First-principles data

[r2SCAN shifted to the HSE06 gap+SOC] Ca3BiSb [Pmmn, no. 59]: computed onset above band gap = 0.62 eV, onset of direct absorption at 10 per μm = 1.73 eV, direct absorption at 589 nm = 20 per μm, efficiency of an ideal solar cell 0.5 μm thick by direct absorption = 16.5 %